Computed values

m-HfO₂, Ta at the Hf position (Ta_Hf), charge 0, spin 1/2, about C1 symmetry, nucleus: Hf with 7 O at 2.04 to 2.24 Å, 3.42 Å from the atom with the most spin; PBEsol on HSE06 geometries (remark: hardly checked against measurements for such a metal; the isotropic part lacks core polarization); A_iso(¹⁷⁷Hf) 27.2 MHz; axial hyperfine constant b of hafnium-177 with A∥ = a + 2b -0.52 MHz